DFT results

Calculations on Ga2SeS2 (Cm) with Hartree-Fock yield an energy of mixing from Ga2S3 and Ga2Se3 in the Cm structure of 5.239 meV/atom. Calculations on Cd2ZnSeTe2 (Cmc21) with PBEsol yield a volume of 29.8 Å³/atom. Calculations on Y2MoO2 (I4/mmm) with r2SCAN (remark: not the ground state) yield a density of 5.385 g/cm³, a mean distance to the nearest neighbour of 2.472 Å, a lattice constant a of 3.911 Å, a lattice constant c of 12.33 Å and a mean distance from the Mo site to its 20 nearest neighbours of 3.606 Å. With PBEsol, we obtain for Tl2Ga3P3S3 (Pm) (in the unit cell of Tl2In3P3S3) (remark: without LO-TO splitting) a highest zone-center phonon frequency of 355 cm-1. Calculations on ScGe (Cmcm) with r²SCAN+SOC yield a density of states within about 0.2 eV of the Fermi level of 0.470 states/eV per atom and a mean Fermi velocity of 4.757 10⁵ m/s. Calculations on ScZn2SbSO5 (P1) with r2SCAN yield a lattice constant a of 5.290 Å, a lattice constant b of 5.487 Å, a lattice constant c of 5.603 Å, a density of 5.460 g/cm³ and a mean distance to the nearest neighbour of 2.022 Å. With r2SCAN, we obtain for LiTaIrAl (F-43m) (at 8 GPa) a calculated smallest direct gap of 1.576 eV. With HSE06+BSE, we obtain for magnesium selenate (I-4) (+1.5% biaxial strain parallel to (001), zero out-of-plane strain) a binding energy of the lowest direct exciton of 2.988 eV, an energy of the lowest bright exciton of 4.638 eV and a refractive index at 589 nm with excitons of 1.558.